DFT-r2SCAN gives a silver dopant on a hafnium site (AgHf) in HfNi2Si2 (space group I4/mmm) (substitution level 1/5) a lattice constant a of 3.744 Å, a lattice constant c of 9.596 Å, a mean distance from the doped site to its 16 nearest neighbours of 2.971 Å and a change in volume per atom of 0.806 %.
DFT-HSE06 gives a zirconium dopant on an aluminum site (ZrAl) in monoclinic aluminum orthoniobate (space group C2/m) (substitution level 1/6) a substitution energy of 0.30 eV.
DFT-r2SCAN predicts that HfMoZnZr (space group P4mm) has a formation energy of -0.19 eV per atom.
DFT-PBEsol predicts that the (101) surface of MgZr3Co2 (space group P4/mmm) (5.9 Å film) has a work function of 3.80 eV.